- TiN [Fm-3m], free-standing 2.96 nm thick (100) film, 14 atomic layers: RPBE on rescaled r2SCAN geometries (remark: this method missed its lab check on elements' work functions) work function 2.76 eV
- amorphous InGaZnO4 with 6.9 OH groups/nm², O atom (in C5HF6O2; bonded to C, and to Ga of the surface; one of 2 alike) of reacted hexafluoroacetylacetone (enol) (split into C5HF6O2 (on Ga) and H (on O)), coverage 0.86 × 10¹⁴ cm⁻²: HSE06 ΔSCF on r2SCAN+rVV10 geometries (remark: its lab check passed, but had no case like this; one small patch, and a learned potential made the glass; the surface is metastable, as it has a lower form; other products may be lower) O 1s core-level binding energy (CLBE, from the surface's pre-adsorption vacuum level, aligned to one measured peak) 537.22 eV, O 1s binding energy shift relative to the substrate peak 2.68 eV
- amorphous In-Zn-O with In:Zn = 1:3, Zn atom (bonded to 4 O; 3.47 Å from the defect) at an O vacancy holding one H (charge +1; as H on metal; the missing O was bonded to 1 In and 3 Zn; nearest metals Zn at 1.7 Å, In at 2.1 Å, Zn at 2.2 Å, Zn at 2.5 Å and Zn at 3.1 Å): r2SCAN (remark: such values missed their lab check; a learned potential made the glass) ⁶⁷Zn quadrupolar coupling constant C_Q -17.6 MHz, asymmetry ηQ of the quadrupole coupling tensor 0.56
- amorphous multicomponent oxide with In, Ga and Zn cations in a mole ratio of 1:2:1, O atom (neighbours Ga at 1.83 Å (which has 3 O), Ga at 1.90 Å (4 O), Zn at 2.04 Å (4 O); 2.46 Å from the defect) at an O vacancy holding two H (charge 0; as two H on metals; the missing O was bonded to 1 In, 2 Ga and 1 Zn; nearest metals Ga at 1.8 Å, Ga at 2.1 Å, In at 2.1 Å, Zn at 2.6 Å and Zn at 3.6 Å): LAK ΔSCF on r2SCAN geometries (remark: not checked against measurements; a learned potential made the glass) O 1s core-level binding energy shift relative to the O average in the defect-free film -0.45 eV
- gas-phase reaction Ti(NMe2)(OiPr)3 → Ti(OiPr)3 + NMe2: PBE0-D3(BJ) d_reactant(Ti-N), leaving ligand 1.888 Å, overall Wiberg-Mayer bond order between the leaving ligand and the rest of the complex 1.00, relaxed force constant of the bond that breaks 328 N/m, sum of Bader atomic charges over the leaving ligand in the reactant -0.49 e, bond snapping energy (electronic, unrelaxed fragments) 344 kJ mol⁻¹
- wurtzite AlN [P63mc], Re-for-Al substitution, minimum-energy configuration at every charge state: r2SCAN (remark: not checked against measurements) transition level ε(+/0) measured from the VBM 2.71 eV, pressure dependence of the (+1/0) level above EV, d(ET − EV)/dP -1 meV/GPa, pressure coefficient of the (+1/0) transition level relative to the conduction band, as depth below the CBM 43 meV/GPa
- WAl5 [P6322]: rev-vdW-DF2 V/N 15 Å3/atom
- the aqueous cleavage of the Si-O bond of Si(OH)3-OZr(OH)3 (a cluster model of a silicate of Zr) by water, 3 further explicit waters, in pure water, associative path: ωB97M-V/C-PCM//B3LYP-D4 (remark: this method missed its lab check; the metal has fewer neighbors than in many solids, so may react far more easily than its film; the metal may hold too few waters; forms with a further bridge, which can be much lower, were left out) Gibbs free energy barrier at 25 °C (largest rise from the reactants or any preceding minimum) 89.3 kJ mol⁻¹, lg(k/s⁻¹) per bond from Eyring theory in pure H2O at 25 °C -2.8